DFT results

At the rev-vdW-DF2 level, chain-C6 adsorbed on Mo(110) (chain-C6: a chain of bare carbon atoms) shows a d(C_ads–Mo_surf), shortest of 2.04 Å and a largest C-C bond length inside the adsorbate of 1.44 Å.